Simulation summary

According to hybrid DFT (HSE06), monoclinic HgZn3Se2S2 (C2) has a calculated least direct gap of 1.97 eV and a calculated band gap with spin-orbit coupling of 1.90 eV. At the hybrid DFT (HSE06) level, Sr8Bi3AsTe2 (C2) shows a calculated least direct gap of 1.63 eV and a calculated band gap with spin-orbit coupling of 1.21 eV.